First-principles data

Task: estimate the DFT-HSE06 result for a (11-20) film of AgInSe2 (about 9 Å thick (on the ordered crystal's own axes)) (remark: doubtful: this k-mesh is coarse for a metal).
Answer: E_vac − E_VBM 6.0 eV

Task: estimate the HSE06@PBE result for a freestanding sheet of Ga₄Se₃S (No. 8) (2-layer-thick film) (remark: doubtful).
Answer: EA 3.6 eV

Task: estimate the r2SCAN+D3(BJ)+SOC result for the ZnSb₂ (001) surface (No. 14) (12.9 Å thick film) (remark: doubtful: it includes the strain energy of another functional's geometry).
Answer: surface energy σ 0.6 J m⁻²

Task: estimate the r2SCAN+SOC result for Au substituting for Pd in Ti3Pd (Pm-3n) (1 in 8).
Answer: electronic density of states near the Fermi level (within about 0.4 eV) 1.219 states/eV per atom

Task: estimate the BEEF-vdW result for Al₃CuNiPdHf₃ (No. 174).
Answer: calculated band gap 0.0 eV

Q: What does BEEF-vdW give for In₃YLa₂Te₆ (No. 12)?
A: The directional harmonic mean hole mass ⟨1/mh*⟩⁻¹ is 0.246 m_0.

Task: estimate the v2-sregTM result for the Al₅Pd₆ (001) surface (No. 71) (6.4 Å thick film).
Answer: work function Φ 4.8 eV

Task: estimate the PET-MAD-S 1.6 (machine-learned potential) result for ZrTi3Se8 (P-3m1) (remark: doubtful: it includes the strain energy of another functional's geometry).
Answer: heat of formation -1.4 eV/atom